When NaSeO2Cl [P2_1/m] is calculated with r²SCAN shifted to the HSE06 gap, the photon energy at which the direct absorption coefficient reaches 1 μm⁻¹ is 3.66 eV, the theoretical absorption onset relative to the band gap is 0.12 eV, the photon energy at which the direct absorption coefficient reaches 10 μm⁻¹ is 3.83 eV, the linear absorption coefficient (direct transitions, 589 nm) is 0.00 per μm and the ideal solar cell efficiency for a 0.5 μm thick absorber with direct absorption only is 0.7 %. We ran r²SCAN shifted to the HSE06 gap on Bi2MnS4 [C2/m] and found that its theoretical absorption onset relative to the band gap is 0.41 eV, its photon energy at which the direct absorption coefficient reaches 10 μm⁻¹ is 2.58 eV, its linear absorption coefficient (direct transitions, 589 nm) is 0.00 per μm and its ideal solar cell efficiency for a 0.5 μm thick absorber with direct absorption only is 13.6 %. We ran r2SCAN on Sc3PTe2 [C2/m] and found that its ε1 at 633 nm is 4.7 and its ε″(633 nm) is 7.6. When ternary skutterudite Rh2Ge3Se3 [R-3] is calculated with r2SCAN, the volume is 19.8 Å^3/atom.